First-principles data

r²SCAN+rVV10 gives initially clean Si(100)-p(2×2) with buckled dimers after adsorption of 3.4 Cl atoms per nm² (cell area 1.18 nm²) a mean net atomic charge (Bader) of added Cl with 1 Si neighbors of -0.77 e and a ⟨d(Cl–Si)⟩ for added Cl bonded to 1 Si of 2.065 Å.

r²SCAN+rVV10 predicts that initially bare Al(111), after adsorbing 14.5 F per nm² (0.83 nm² cell) (remark: a rebuilt layer, which a real surface needn't reach) has an average Bader charge of added F bonded to 2 Al, at least one of which lies more than 0.6 Å above it of -0.94 e and an average distance between added F and its bonded Al neighbors (2 in all, at least one more than 0.6 Å above it) of 1.827 Å.

r²SCAN+rVV10 predicts that HCl-modified α-Al2O3(0001) (2.9 molecules/nm² adsorbed on the bare surface) (cell area 1.37 nm²) has a mean net atomic charge (Bader) of added Cl with 1 Al neighbors of -0.83 e and a ⟨d(Cl–Al)⟩ for added Cl bonded to 1 Al of 2.100 Å.

r²SCAN+rVV10 gives initially bare Ge(100), with buckled dimers (p(2×2)), after adsorbing 12.5 H per nm² (1.28 nm² cell) (remark: a rebuilt layer, which a real surface needn't reach) a mean net atomic charge (Bader) of added H with 1 Ge neighbors of -0.31 e and a ⟨d(H–Ge)⟩ for added H bonded to 1 Ge of 1.532 Å.

r²SCAN+rVV10 predicts that monolayer MoS2 with 2.9 × 10¹⁴ cm⁻² of its sulfur atoms replaced by chlorine (cell area 1.40 nm²) has a mean net atomic charge (Bader) of added Cl with 3 Mo neighbors of -0.55 e and a ⟨d(Cl–Mo)⟩ for added Cl bonded to 3 Mo of 2.580 Å.

r²SCAN+rVV10 gives fluorinated monoclinic HfO2(001) with 7.6 bridging fluorine atoms per nm², after adsorbing 1.9 HF molecules per nm² (cell area 1.05 nm²) (remark: the starting surface has a lower form) a mean net atomic charge (Bader) of added F with 1 Hf neighbors of -0.72 e and a ⟨d(F–Hf)⟩ for added F bonded to 1 Hf of 1.943 Å.

r²SCAN+rVV10 predicts that (10-10)-oriented wurtzite ZnO with 3.0 HF/nm² adsorbed on a previously adsorbate-free surface (cell area 1.34 nm²) has a mean net atomic charge (Bader) of added H with 1 O neighbors of 0.66 e and a ⟨d(H–O)⟩ for added H bonded to 1 O of 1.005 Å.

r²SCAN+rVV10 predicts that initially clean Cu(111) after adsorption of 27.3 F atoms per nm² (cell area 0.66 nm²) (remark: a rebuilt layer, which a real surface needn't reach) has a mean net atomic charge (Bader) of added F with 3 Cu neighbors of -0.72 e and a ⟨d(F–Cu)⟩ for added F bonded to 3 Cu of 2.031 Å.

r²SCAN+rVV10 gives hydroxylated rutile SnO2(110), with 4.7 terminal OH and 4.7 bridging OH per nm², after adsorbing 3.1 HF per nm² (1.29 nm² cell) (remark: sensitive to the slab's thickness) a mean net atomic charge (Bader) of added F with 1 Sn neighbors of -0.76 e and a ⟨d(F–Sn)⟩ for added F bonded to 1 Sn of 1.973 Å.

r²SCAN+rVV10 gives initially clean Pt(110) after adsorption of 18.4 Cl atoms per nm² (cell area 0.87 nm²) (remark: a rebuilt layer, which a real surface needn't reach; its electronic state is in doubt; r2SCAN+rVV10's magnetism here may be an artefact) a mean net atomic charge (Bader) of added Cl with 2 Pt neighbors of -0.32 e and a ⟨d(Cl–Pt)⟩ for added Cl bonded to 2 Pt of 2.342 Å.

r²SCAN+rVV10 gives Si0.5Ge0.5(100)-(2×1) with one H per dimer atom, after substituting F for 0.8 H per nm² (cell area 1.23 nm²) (remark: one random arrangement of the alloy) a mean net atomic charge (Bader) of added F with 1 Si neighbors of -0.88 e and a ⟨d(F–Si)⟩ for added F bonded to 1 Si of 1.613 Å.

r²SCAN+rVV10 gives a rearranged form of fluorinated β-Ga2O3(010), with terminal F and bridging F, after adsorbing 0.7 HF per nm² (1.37 nm² cell) (remark: a rebuilt layer, which a real surface needn't reach) a mean net atomic charge (Bader) of added H with 1 O neighbors of 0.66 e and a ⟨d(H–O)⟩ for added H bonded to 1 O of 0.984 Å.